First-principles data

monoclinic NbO4Pr, holes by HSE06 => Seebeck coefficient (1e+18 cm⁻³ doping, 900 K) 818 uV/K, Seebeck coefficient (1e+19 cm⁻³ doping, 900 K) 619 uV/K, Seebeck coefficient (1e+20 cm⁻³ doping, 900 K) 422 uV/K, Seebeck coefficient (1e+21 cm⁻³ doping, 900 K) 230 uV/K
monoclinic AgScSe3Sr (space group P21/m), holes by r2SCAN with spin–orbit coupling (remark: The undoped crystal's own electrons and holes change the coefficient by 10 μV/K or more up to 10¹⁸ per cm³ at 900 K, and the second set's often at heavier doping and lower temperature too. Those values hang on the gap, and on giving electrons and holes the same relaxation time. r2SCAN usually makes a gap too narrow. HSE06 gives these bands a gap of 1.40 eV) => Seebeck coefficient (1e+18 cm⁻³ doping, 900 K) 424 uV/K, Seebeck coefficient (1e+19 cm⁻³ doping, 900 K) 428 uV/K, Seebeck coefficient (1e+20 cm⁻³ doping, 900 K) 239 uV/K, Seebeck coefficient (1e+21 cm⁻³ doping, 900 K) 82 uV/K
alpha-O2Pb (space group Pbcn), holes by r2SCAN with spin–orbit coupling (remark: The undoped crystal's own electrons and holes change the coefficient by 10 μV/K or more up to 10²¹ per cm³ at 300 K, up to 10²¹ at 600 K and up to 10²¹ at 900 K, and the second set's often at heavier doping and lower temperature too. Those values, of which some even have their sign reversed, hang on the overlap, and on giving electrons and holes the same relaxation time. r2SCAN can close a real gap) => Seebeck coefficient (1e+18 cm⁻³ doping, 900 K) -64 uV/K, Seebeck coefficient (1e+19 cm⁻³ doping, 900 K) -64 uV/K, Seebeck coefficient (1e+20 cm⁻³ doping, 900 K) -61 uV/K, Seebeck coefficient (1e+21 cm⁻³ doping, 900 K) 23 uV/K
Ag2GeSeS2 (space group Cmc21), electrons by HSE06 with spin–orbit coupling => Seebeck coefficient (1e+18 cm⁻³ doping, 900 K) -425 uV/K, Seebeck coefficient (1e+19 cm⁻³ doping, 900 K) -235 uV/K, Seebeck coefficient (1e+20 cm⁻³ doping, 900 K) -89 uV/K
monoclinic HfO7Si2Sn (space group C2), holes by HSE06 with spin–orbit coupling => Seebeck coefficient (1e+18 cm⁻³ doping, 900 K) 793 uV/K, Seebeck coefficient (1e+19 cm⁻³ doping, 900 K) 595 uV/K, Seebeck coefficient (1e+20 cm⁻³ doping, 900 K) 397 uV/K, Seebeck coefficient (1e+21 cm⁻³ doping, 900 K) 201 uV/K
tetragonal CuGaO3SSr2 (space group P4/nmm), holes by r2SCAN with spin–orbit coupling (remark: The undoped crystal's own electrons and holes change the coefficient by 10 μV/K or more up to 10¹⁸ per cm³ at 900 K, and the second set's often at heavier doping and lower temperature too. Those values hang on the gap, and on giving electrons and holes the same relaxation time. r2SCAN usually makes a gap too narrow. HSE06 gives these bands a gap of 2.05 eV) => Seebeck coefficient (1e+18 cm⁻³ doping, 900 K) 674 uV/K, Seebeck coefficient (1e+19 cm⁻³ doping, 900 K) 502 uV/K, Seebeck coefficient (1e+20 cm⁻³ doping, 900 K) 304 uV/K, Seebeck coefficient (1e+21 cm⁻³ doping, 900 K) 110 uV/K
perovskite CaZrS3 (space group Pnma), holes by r2SCAN with spin–orbit coupling => Seebeck coefficient (1e+18 cm⁻³ doping, 900 K) 666 uV/K, Seebeck coefficient (1e+19 cm⁻³ doping, 900 K) 470 uV/K, Seebeck coefficient (1e+20 cm⁻³ doping, 900 K) 284 uV/K, Seebeck coefficient (1e+21 cm⁻³ doping, 900 K) 142 uV/K
tilasite (AsCaFMgO4), holes by r2SCAN with spin–orbit coupling (remark: The holes are so heavy that they may hop rather than move in bands, which the calculation assumes) => Seebeck coefficient (1e+18 cm⁻³ doping, 900 K) 894 uV/K, Seebeck coefficient (1e+19 cm⁻³ doping, 900 K) 695 uV/K, Seebeck coefficient (1e+20 cm⁻³ doping, 900 K) 497 uV/K, Seebeck coefficient (1e+21 cm⁻³ doping, 900 K) 300 uV/K
trigonal MoS6W2 (space group P3m1), holes by HSE06 with spin–orbit coupling => Seebeck coefficient (1e+18 cm⁻³ doping, 900 K) 593 uV/K, Seebeck coefficient (1e+19 cm⁻³ doping, 900 K) 396 uV/K, Seebeck coefficient (1e+20 cm⁻³ doping, 900 K) 209 uV/K, Seebeck coefficient (1e+21 cm⁻³ doping, 900 K) 85 uV/K
CaMg3O4 (space group Cmmm), electrons by HSE06 with spin–orbit coupling => Seebeck coefficient (1e+18 cm⁻³ doping, 900 K) -504 uV/K, Seebeck coefficient (1e+19 cm⁻³ doping, 900 K) -308 uV/K, Seebeck coefficient (1e+20 cm⁻³ doping, 900 K) -132 uV/K
Ga2Ti2O7 (space group P21/c), holes by r2SCAN with spin–orbit coupling => Seebeck coefficient (1e+18 cm⁻³ doping, 900 K) 756 uV/K, Seebeck coefficient (1e+19 cm⁻³ doping, 900 K) 557 uV/K, Seebeck coefficient (1e+20 cm⁻³ doping, 900 K) 360 uV/K, Seebeck coefficient (1e+21 cm⁻³ doping, 900 K) 173 uV/K
vacancy-ordered double perovskite Cs2PtCl6 (space group Fm-3m), holes by r2SCAN with spin–orbit coupling (remark: The holes are so heavy that they may hop rather than move in bands, which the calculation assumes) => Seebeck coefficient (1e+18 cm⁻³ doping, 900 K) 780 uV/K, Seebeck coefficient (1e+19 cm⁻³ doping, 900 K) 582 uV/K, Seebeck coefficient (1e+20 cm⁻³ doping, 900 K) 382 uV/K, Seebeck coefficient (1e+21 cm⁻³ doping, 900 K) 178 uV/K
orthorhombic AgK2P (space group Cmcm), conduction electrons by HSE06 with spin–orbit coupling => Seebeck coefficient (1e+18 cm⁻³ doping, 900 K) -555 uV/K, Seebeck coefficient (1e+19 cm⁻³ doping, 900 K) -358 uV/K, Seebeck coefficient (1e+20 cm⁻³ doping, 900 K) -180 uV/K, Seebeck coefficient (1e+21 cm⁻³ doping, 900 K) -82 uV/K
monoclinic Mg2S3Zn (space group Cc), conduction electrons by r2SCAN with spin–orbit coupling => Seebeck coefficient (1e+18 cm⁻³ doping, 900 K) -472 uV/K, Seebeck coefficient (1e+19 cm⁻³ doping, 900 K) -278 uV/K, Seebeck coefficient (1e+20 cm⁻³ doping, 900 K) -126 uV/K
monoclinic ordered ZnGeAs0.5P1.5 (space group C2), holes by r2SCAN with spin–orbit coupling => Seebeck coefficient (1e+18 cm⁻³ doping, 900 K) 660 uV/K, Seebeck coefficient (1e+19 cm⁻³ doping, 900 K) 464 uV/K, Seebeck coefficient (1e+20 cm⁻³ doping, 900 K) 274 uV/K, Seebeck coefficient (1e+21 cm⁻³ doping, 900 K) 115 uV/K
defect chalcopyrite Al2HgTe4, conduction electrons by HSE06 with spin–orbit coupling => Seebeck coefficient (1e+18 cm⁻³ doping, 900 K) -587 uV/K, Seebeck coefficient (1e+19 cm⁻³ doping, 900 K) -390 uV/K, Seebeck coefficient (1e+20 cm⁻³ doping, 900 K) -203 uV/K, Seebeck coefficient (1e+21 cm⁻³ doping, 900 K) -66 uV/K
MgS (space group R3m), electrons by r2SCAN with spin–orbit coupling => Seebeck coefficient (1e+18 cm⁻³ doping, 900 K) -474 uV/K, Seebeck coefficient (1e+19 cm⁻³ doping, 900 K) -280 uV/K, Seebeck coefficient (1e+20 cm⁻³ doping, 900 K) -131 uV/K
Ba2Ti6O11N2 (space group Cm), holes by HSE06 with spin–orbit coupling => Seebeck coefficient (1e+18 cm⁻³ doping, 900 K) 756 uV/K, Seebeck coefficient (1e+19 cm⁻³ doping, 900 K) 558 uV/K, Seebeck coefficient (1e+20 cm⁻³ doping, 900 K) 359 uV/K, Seebeck coefficient (1e+21 cm⁻³ doping, 900 K) 157 uV/K
monoclinic AgGaSSe (space group Cc), holes by HSE06 with spin–orbit coupling => Seebeck coefficient (1e+18 cm⁻³ doping, 900 K) 710 uV/K, Seebeck coefficient (1e+19 cm⁻³ doping, 900 K) 512 uV/K, Seebeck coefficient (1e+20 cm⁻³ doping, 900 K) 322 uV/K, Seebeck coefficient (1e+21 cm⁻³ doping, 900 K) 160 uV/K
scheelite-type AgO4Tc, conduction electrons by r2SCAN with spin–orbit coupling => Seebeck coefficient (1e+18 cm⁻³ doping, 900 K) -719 uV/K, Seebeck coefficient (1e+19 cm⁻³ doping, 900 K) -521 uV/K, Seebeck coefficient (1e+20 cm⁻³ doping, 900 K) -324 uV/K, Seebeck coefficient (1e+21 cm⁻³ doping, 900 K) -137 uV/K
rhombohedral BeS4Zn3 (space group R3m), holes by HSE06 with spin–orbit coupling => Seebeck coefficient (1e+18 cm⁻³ doping, 900 K) 694 uV/K, Seebeck coefficient (1e+19 cm⁻³ doping, 900 K) 496 uV/K, Seebeck coefficient (1e+20 cm⁻³ doping, 900 K) 303 uV/K, Seebeck coefficient (1e+21 cm⁻³ doping, 900 K) 140 uV/K
orthorhombic MoO4Sr (space group Cmcm), holes by r2SCAN with spin–orbit coupling => Seebeck coefficient (1e+18 cm⁻³ doping, 900 K) 871 uV/K, Seebeck coefficient (1e+19 cm⁻³ doping, 900 K) 672 uV/K, Seebeck coefficient (1e+20 cm⁻³ doping, 900 K) 474 uV/K, Seebeck coefficient (1e+21 cm⁻³ doping, 900 K) 279 uV/K
β-MgMoO4, conduction electrons by HSE06 with spin–orbit coupling => Seebeck coefficient (1e+18 cm⁻³ doping, 900 K) -805 uV/K, Seebeck coefficient (1e+19 cm⁻³ doping, 900 K) -607 uV/K, Seebeck coefficient (1e+20 cm⁻³ doping, 900 K) -409 uV/K, Seebeck coefficient (1e+21 cm⁻³ doping, 900 K) -215 uV/K
monoclinic C4H10CuIN2 (space group C2/m), holes by r2SCAN with spin–orbit coupling => Seebeck coefficient (1e+18 cm⁻³ doping, 900 K) 735 uV/K, Seebeck coefficient (1e+19 cm⁻³ doping, 900 K) 536 uV/K, Seebeck coefficient (1e+20 cm⁻³ doping, 900 K) 337 uV/K, Seebeck coefficient (1e+21 cm⁻³ doping, 900 K) 129 uV/K